{"compound": "third intermediate in the aqueous oxidation of the Ga-P bond of GaCl2(H2O)-PH2 (a cluster model of GaP) by H2O2", "system": "3 further explicit waters, etchant at 1 mol/L, multistep oxidation; at this point: with the bond whole and a new group other than water on the metal after the oxidant has split", "method": "B3LYP-D4/C-PCM", "gallium–phosphorus separation along the bond to the leaving group [Å]": 2.408}
{"compound": "second transition state for hydrolysis of the Ga–P bond in the GaP cluster model Ga(OH)2(H2O)-PH2 in water", "system": "2 further explicit waters, in pure water, hydrolysis; at this point: Ga-P breaks", "method": "B3LYP-D4/C-PCM", "gallium–phosphorus separation along the bond to the leaving group [Å]": 3.043, "absolute value of the imaginary frequency [cm⁻¹]": 30}
{"compound": "TS1 for Ga-P hydrolysis of GaCl2(H2O)-PH2 (GaP cluster model) in water", "system": "3 further explicit waters, in pure water, hydrolysis; at this point: H transfer", "method": "B3LYP-D4/C-PCM", "gallium–phosphorus separation along the bond to the leaving group [Å]": 2.360, "absolute value of the imaginary frequency [cm⁻¹]": 1052}
{"compound": "the first intermediate in the aqueous cleavage of the Ga-P bond of Ga(OH)2(H2O)-PH2 (a cluster model of GaP) by HF", "system": "1 further explicit water, etchant at 1 mol/L, a path on which the metal first binds the new group; at this point: with the bond whole and a new group other than water on the metal", "method": "B3LYP-D4/C-PCM", "gallium–phosphorus separation along the bond to the leaving group [Å]": 2.327, "new-bond length d(Ga–F) [Å]": 1.836, "∠(new bond, bond to LG) [deg]": 117}
{"compound": "second transition state in the aqueous cleavage of the Ga-P bond of Ga(OH)2(H2O)-PH2 (a cluster model of GaP) by acid hydrolysis with H3O⁺", "system": "2 further explicit waters, etchant at 1 mol/L, hydrolysis; at this point: Ga-P breaks", "method": "B3LYP-D4/C-PCM", "remark": "the vibrations don't confirm a saddle", "gallium–phosphorus separation along the bond to the leaving group [Å]": 3.356, "absolute value of the imaginary frequency [cm⁻¹]": 25}
{"compound": "first intermediate in the aqueous oxidation of the Ga-P bond of Ga(OH)2(H2O)-PH2 (a cluster model of GaP) by HO2⁻", "system": "3 further explicit waters, etchant at 1 mol/L, multistep oxidation; at this point: with the bond whole and no new group other than water on the metal after the oxidant has split", "method": "B3LYP-D4/C-PCM", "gallium–phosphorus separation along the bond to the leaving group [Å]": 2.440}
{"compound": "the first transition state in the aqueous cleavage of the Ga-P bond of Ga(OH)2(H2O)-PH2 (a cluster model of GaP) by H3PO4", "system": "3 further explicit waters, etchant at 1 mol/L, a path on which the metal first binds the new group; at this point: Ga-O forms", "method": "B3LYP-D4/C-PCM", "gallium–phosphorus separation along the bond to the leaving group [Å]": 2.318, "absolute value of the imaginary frequency [cm⁻¹]": 39, "r(Ga–O, forming) [Å]": 3.062, "angle between the incoming and leaving groups at the reaction center [deg]": 77}
{"compound": "the second intermediate in the aqueous cleavage of the Ga-P bond of GaCl2(H2O)-PH2 (a cluster model of GaP) by HBr", "system": "3 further explicit waters, etchant at 1 mol/L, its parts already together, a path on which the metal first binds the new group; at this point: with the bond whole and a new group other than water on the metal", "method": "B3LYP-D4/C-PCM", "gallium–phosphorus separation along the bond to the leaving group [Å]": 2.588, "new-bond length d(Ga–Br) [Å]": 2.410, "∠(new bond, bond to LG) [deg]": 89}
{"compound": "the second transition state in the aqueous cleavage of the Ga-P bond of Ga(OH)2(H2O)-PH2 (a cluster model of GaP) by HF", "system": "4 further explicit waters, etchant at 1 mol/L, a path on which the metal first binds the new group; at this point: Ga-F forms", "method": "B3LYP-D4/C-PCM", "gallium–phosphorus separation along the bond to the leaving group [Å]": 2.385, "absolute value of the imaginary frequency [cm⁻¹]": 85, "r(Ga–F, forming) [Å]": 2.625, "angle between the incoming and leaving groups at the reaction center [deg]": 63}
{"compound": "2nd TS for Ga-P cleavage with OH⁻(aq) as the etching species and the Ga(OH)2(H2O)-PH2 cluster standing in for GaP", "system": "3 further explicit waters, etchant at 1 mol/L, hydrolysis; at this point: H transfer", "method": "B3LYP-D4/C-PCM", "gallium–phosphorus separation along the bond to the leaving group [Å]": 3.979, "absolute value of the imaginary frequency [cm⁻¹]": 886}
{"compound": "third transition state in the aqueous oxidation of the Ga-P bond of GaCl2(H2O)-PH2 (a cluster model of GaP) by H2O2", "system": "3 further explicit waters, etchant at 1 mol/L, multistep oxidation; at this point: Ga-O forms", "method": "B3LYP-D4/C-PCM", "gallium–phosphorus separation along the bond to the leaving group [Å]": 2.392, "absolute value of the imaginary frequency [cm⁻¹]": 54, "r(Ga–O, forming) [Å]": 2.552, "angle between the incoming and leaving groups at the reaction center [deg]": 72}
{"compound": "gaseous Ga(PH3)⁺", "system": "singlet, cation of: (phosphine)gallium", "method": "ωB97X-D3(BJ)", "r(Ga-P) [Å]": 2.792}
{"compound": "first intermediate in the aqueous oxidation of the Ga-P bond of Ga(OH)2(H2O)-PH2 (a cluster model of GaP) by H2O2 with H3O⁺", "system": "3 further explicit waters, etchant at 1 mol/L, its parts already together, multistep oxidation; at this point: with the bond whole and no new group other than water on the metal after the oxidant has split", "method": "B3LYP-D4/C-PCM", "gallium–phosphorus separation along the bond to the leaving group [Å]": 2.403}